Calculated properties

When substitutional In on the Zn site (In_Zn) in Cd1 Te2 Zn1 (space group R3m, #160) (1/7 substitution) is calculated with r2SCAN meta-GGA (remark: doubtful), the net magnetic moment of the simulation cell (spin only) is 0.500 μ_B and the largest atomic spin magnetic moment is 0.111 μ_B.

We ran LDA+U on substitutional Zn on the vanadium site (Zn_V) in Mg1 O3 V1 (space group Cmcm, #63) (with 25% zinc) and found that its net magnetic moment of the simulation cell (spin only) is 1 μ_B and its largest atomic spin magnetic moment is 0.997 μ_B.

When V substituting for Ti (site 3 of 3) in Mg2HfTi3O10 (space group Cm) (11.1% V) is calculated with DFT (PBEsol), the net magnetic moment of the simulation cell (spin only) is 1 μ_B and the largest atomic spin magnetic moment is 0.713 μ_B.

We ran MS0 on Be substituting for B (6-fold site) in alpha-B (space group R-3m) (8.33% Be) and found that its net magnetic moment of the simulation cell (spin only) is 0.959 μ_B and its largest atomic spin magnetic moment is 0.272 μ_B.

When substitutional Li on the Cu site (Li_Cu) (site 1 of 2) in Ba1 Cu3 O4 (space group Cmmm, #65) (with 16.7% lithium) is calculated with r2SCAN+D4, the net magnetic moment of the simulation cell (spin only) is 2 μ_B and the largest atomic spin magnetic moment is 0.579 μ_B.

We ran r2SCAN-L on a neutral O vacancy (site 3 of 4) in MgNiP2O7 (space group C2) (33-atom cell) and found that its net magnetic moment of the simulation cell (spin only) is 6 μ_B and its largest atomic spin magnetic moment is 1.695 μ_B.

When neutral interstitial As (Asᵢ) in As2 Ga1 In5 P4 (space group P3m1, #156) (36-atom simulation cell) is calculated with r2SCAN0 (remark: doubtful), the net magnetic moment of the simulation cell (spin only) is 0.000 μ_B and the largest atomic spin magnetic moment is 0.000 μ_B.

We ran PBEsol+SOC on substitutional Bi on the Pb site (Bi_Pb) in Ag1 Br4 Cl1 Pb2 (space group C2/m, #12) (1/6 substitution) (remark: doubtful: the moment doesn't fit the electron count, so bands are partly filled on this k-mesh) and found that its net magnetic moment of the simulation cell (spin only) is 0.846 μ_B, its largest atomic spin magnetic moment is 0.346 μ_B and its maximum absolute site-resolved orbital moment m_orb is 0.177 μ_B.

We ran N12 on a neutral O vacancy (2-fold site) in ScNiAlO4 (space group Imma) (28-atom cell) (remark: not the ground state; doubtful: the moment doesn't fit the electron count, so bands are partly filled on this k-mesh) and found that its net magnetic moment of the simulation cell (spin only) is 6.265 μ_B and its largest atomic spin magnetic moment is 1.439 μ_B.

When substitutional Ge on the vanadium site (Ge_V) in scheelite-type yttrium vanadate (with 12.5% germanium) is calculated with r2SCAN meta-GGA, the net magnetic moment of the simulation cell (spin only) is 1 μ_B and the largest atomic spin magnetic moment is 0.137 μ_B.

When a neutral P vacancy defect (Vac_P) (site 4 of 6) in Al1 Ga7 P8 (space group Pm, #6) (32-atom simulation cell) is calculated with r2SCAN+rVV10, the net magnetic moment of the simulation cell (spin only) is 1 μ_B and the largest atomic spin magnetic moment is 0.157 μ_B.

We ran PBEsol+SOC on a neutral Gd vacancy defect (Vac_Gd) in gadolinium indate (space group Pnma, #62) (40-atom simulation cell) (remark: doubtful) and found that its net magnetic moment of the simulation cell (spin only) is 47.78 μ_B, its largest atomic spin magnetic moment is 6.743 μ_B and its maximum absolute site-resolved orbital moment m_orb is 0.013 μ_B.

We ran r2SCAN+rVV10 on substitutional Zn on the Tl site (Zn_Tl) in Br6 Tl2 Zr1 (space group C2/m, #12) (1/8 substitution) and found that its net magnetic moment of the simulation cell (spin only) is 1 μ_B and its largest atomic spin magnetic moment is 0.515 μ_B.

When substitutional Cd on the Ga site (Cd_Ga) (site 2 of 3) in Al1 Cu4 Ga3 O8 (space group P2/m, #10) (1/6 substitution) is calculated with DFT (PBEsol), the net magnetic moment of the simulation cell (spin only) is 1 μ_B and the largest atomic spin magnetic moment is 0.095 μ_B.

We ran DFT (PBEsol) on substitutional Ge on the P site (Ge_P) (site 3 of 4) in Al3 As3 In4 P4 (space group Cm, #8) (1/12 substitution) (remark: doubtful) and found that its net magnetic moment of the simulation cell (spin only) is 0.114 μ_B and its largest atomic spin magnetic moment is 0.014 μ_B.

We ran TM on a neutral Co-on-Si antisite (site 4 of 4) in Co3NiSi8 (space group C2/m) (36-atom cell) (remark: doubtful) and found that its net magnetic moment of the simulation cell (spin only) is 1.657 μ_B and its largest atomic spin magnetic moment is 1.337 μ_B.

We ran DFT (PBEsol) on Ni substituting for Cr in Ca2CrTaO6 (space group C2/m) (1 in 4) (remark: not the ground state) and found that its net magnetic moment of the simulation cell (spin only) is 10 μ_B and its largest atomic spin magnetic moment is 2.229 μ_B.

We ran SCAN+rVV10 on N substituting for O (3-fold site) in Mg2WO5 (space group Cmcm) (1 in 30) and found that its net magnetic moment of the simulation cell (spin only) is 1 μ_B and its largest atomic spin magnetic moment is 0.565 μ_B.

When Al substituting for Si (site 4 of 4) in Ti3Si4C7 (space group R3m) (25% Al) is calculated with mBEEF (remark: doubtful), the net magnetic moment of the simulation cell (spin only) is 0.491 μ_B and the largest atomic spin magnetic moment is 0.211 μ_B.

When substitutional Zn on the In site (Zn_In) in a sheet of indium trichloride (1/8 substitution) is calculated with r2SCAN meta-GGA, the net magnetic moment of the simulation cell (spin only) is 1 μ_B and the largest atomic spin magnetic moment is 0.106 μ_B.

When a neutral Pr vacancy defect (Vac_Pr) in Ba2 O6 Pr1 Sb1 (space group R3̄, #148) (40-atom simulation cell) is calculated with r2SCAN meta-GGA, the net magnetic moment of the simulation cell (spin only) is 3 μ_B and the largest atomic spin magnetic moment is 1.144 μ_B.

When substitutional Zr on the vanadium site (Zr_V) in Ca1 Na1 O4 V1 (space group Cmcm, #63) (1/4 substitution) is calculated with r2SCAN meta-GGA, the net magnetic moment of the simulation cell (spin only) is 1 μ_B and the largest atomic spin magnetic moment is 0.329 μ_B.

We ran DFT (PBEsol) on substitutional Zn on the Ga site (Zn_Ga) in Ag1 Ga2 Li1 S4 (space group I4̄2m, #121) (1/8 substitution) (remark: doubtful) and found that its net magnetic moment of the simulation cell (spin only) is 0.952 μ_B.

We ran optB88-vdW on substitutional Ga on the Zn site (Ga_Zn) in Cs2 Po2 Zn1 (space group C2/c, #15) (1/6 substitution) (remark: doubtful: the moment doesn't fit the electron count, so bands are partly filled on this k-mesh) and found that its net magnetic moment of the simulation cell (spin only) is 0.803 μ_B and its largest atomic spin magnetic moment is 0.142 μ_B.

We ran DFT (PBEsol) on an erbium substitutional on indium in monoclinic In2Ge2O7 (on 1 of 6 sublattice sites) and found that its net magnetic moment of the simulation cell (spin only) is 3 μ_B and its largest atomic spin magnetic moment is 2.875 μ_B.

When substitutional P on the Se site (P_Se) in Cd2 Ge1 Se4 (space group I4̄, #82) (1/20 substitution) is calculated with DFT (PBEsol), the net magnetic moment of the simulation cell (spin only) is 1 μ_B and the largest atomic spin magnetic moment is 0.326 μ_B.

When substitutional Sb on the Te site (Sb_Te) in Ca2 Cl2 Te1 (space group P3̄m1, #164) (1/6 substitution) is calculated with r2SCAN meta-GGA (remark: doubtful), the net magnetic moment of the simulation cell (spin only) is 1 μ_B.

When Na substituting for Si in stishovite (SiO2) (space group P42/mnm) (6.25% Na) is calculated with DFT-LDA (remark: doubtful: the moment doesn't fit the electron count, so bands are partly filled on this k-mesh), the net magnetic moment of the simulation cell (spin only) is 1.759 μ_B and the largest atomic spin magnetic moment is 0.184 μ_B.

When a neutral Y vacancy in K2YSbTe4 (space group P2/m) (32-atom cell) is calculated with DFT (PBEsol) (remark: doubtful: the moment doesn't fit the electron count, so bands are partly filled on this k-mesh), the net magnetic moment of the simulation cell (spin only) is 2.308 μ_B and the largest atomic spin magnetic moment is 0.170 μ_B.

We ran r2SCAN meta-GGA on substitutional Mn on the Ti site (Mn_Ti) (site 1 of 4) in Hf1 N6 Nb1 Ti4 (space group P3m1, #156) (1/16 substitution) and found that its net magnetic moment of the simulation cell (spin only) is 4.314 μ_B and its largest atomic spin magnetic moment is 3.969 μ_B.

We ran PBEsol+SOC on substitutional Cu on the Pd site (Cu_Pd) in Ba1 Cl4 Pd1 (space group Pbcn, #60) (1/4 substitution) and found that its net magnetic moment of the simulation cell (spin only) is 1.002 μ_B, its largest atomic spin magnetic moment is 0.471 μ_B and its maximum absolute site-resolved orbital moment m_orb is 0.075 μ_B.

We ran MGGAC on Ca substituting for Ru in RuAl2 (space group Fddd) (1 in 8) (remark: doubtful: the moment doesn't fit the electron count, so bands are partly filled on this k-mesh) and found that its net magnetic moment of the simulation cell (spin only) is 0.659 μ_B and its largest atomic spin magnetic moment is 0.088 μ_B.